First-principles data

| Compound | Space group | Theory | Result |
|---|---|---|---|
| Sc4ZrSb5 | Immm | r2SCAN+rVV10 | occupation n_5p per Sb atom 3.9; occupied Sb 5p band center relative to the Fermi level -2.92 eV |
| La6SbO12 | R-3 | r2SCAN | occupation n_5p per Sb atom 1.1; occupied Sb 5p band center relative to the Fermi level -3.70 eV; occupation n_2p per O atom 4.8; occupied O 2p band center relative to the Fermi level -1.33 eV |
| C4H6N2O4 | P-1 | r2SCAN+rVV10 | occupation n_2p per N atom 4.0; occupied N 2p band centre relative to the VBM -5.13 eV |
| β-Pb3(PO4)2 | R-3m | r2SCAN+rVV10 | occupation n_2p per O atom 5.0; occupied O 2p band centre relative to the VBM -2.94 eV |
| LiTlReCl6 | P-31c | r2SCAN+rVV10 | occupation n_6s per Tl atom 2.0; occupied Tl 6s band centre relative to the VBM -3.52 eV; occupation n_6p per Tl atom 0.7; occupation n_5d per Re atom 4.9; occupied Re 5d band centre relative to the VBM -3.08 eV; occupation n_3p per Cl atom 5.4 |
| C22H40N10O8 | P-1 | r2SCAN+rVV10 | occupation n_2p per C atom 2.6; occupied C 2p band centre relative to the VBM -4.84 eV; occupation n_1s per H atom 0.6; occupied H 1s band centre relative to the VBM -6.25 eV; occupation n_2p per O atom 4.9; occupied O 2p band centre relative to the VBM -3.50 eV |
| Sc3Pt3Zn | Cmcm | r2SCAN | occupation n_3d per Sc atom 1.8; occupied Sc 3d band center relative to the Fermi level -2.53 eV; occupation n_5d per Pt atom 9.1; occupied Pt 5d band center relative to the Fermi level -3.93 eV; occupation n_3d per Zn atom 10; occupied Zn 3d band center relative to the Fermi level -7.55 eV |
| HfCoAs | Pnma | r2SCAN | occupation n_4p per As atom 3.7; occupied As 4p band center relative to the Fermi level -5.20 eV |
| C18H12O14Y2 | P-1 | r2SCAN+rVV10 | occupation n_4d per Y atom 1.1; occupied Y 4d band centre relative to the VBM -4.05 eV; occupation n_1s per H atom 0.6; occupied H 1s band centre relative to the VBM -5.66 eV; occupation n_2p per C atom 2.5; occupied C 2p band centre relative to the VBM -4.64 eV |
| HfZr2InC | P4/mmm | r2SCAN | occupation n_5p per In atom 2.5; occupied In 5p band center relative to the Fermi level -2.61 eV; occupation n_2p per C atom 3.3; occupied C 2p band center relative to the Fermi level -3.75 eV |
| Sm5Ga3 | I4/mcm | r2SCAN | occupation n_5d per Sm atom 2.0; occupied Sm 5d band center relative to the Fermi level -1.46 eV; occupation n_4s per Ga atom 1.2; occupied Ga 4s band center relative to the Fermi level -6.10 eV; occupation n_4p per Ga atom 2.4; occupied Ga 4p band center relative to the Fermi level -1.52 eV |
| Y2Zn16Al | R3m | r2SCAN | occupation n_4d per Y atom 3.0; occupied Y 4d band center relative to the Fermi level -2.25 eV; occupation n_3d per Zn atom 10; occupied Zn 3d band center relative to the Fermi level -7.94 eV; occupation n_3p per Al atom 3.5; occupied Al 3p band center relative to the Fermi level -3.84 eV |
| Pd5AuGe | P4/mmm | r2SCAN | occupation n_4d per Pd atom 9.4; occupied Pd 4d band center relative to the Fermi level -2.58 eV; occupation n_5d per Au atom 9.7; occupied Au 5d band center relative to the Fermi level -4.06 eV; occupation n_4s per Ge atom 1.4; occupied Ge 4s band center relative to the Fermi level -9.57 eV |
| NiPtSi2 | P4mm | r2SCAN | occupation n_3d per Ni atom 8.9; occupied Ni 3d band center relative to the Fermi level -2.96 eV; occupation n_5d per Pt atom 8.9; occupied Pt 5d band center relative to the Fermi level -5.37 eV; occupation n_3p per Si atom 2.8; occupied Si 3p band center relative to the Fermi level -5.53 eV |
| RbCeSiS4 | P2_1 | r2SCAN+rVV10 | occupation n_3p per S atom 4.7; occupied S 3p band centre relative to the VBM -3.26 eV |
| KCdBr2Cl | P2_1/m | r2SCAN+rVV10 | occupation n_3p per Cl atom 5.7; occupied Cl 3p band centre relative to the VBM -1.05 eV |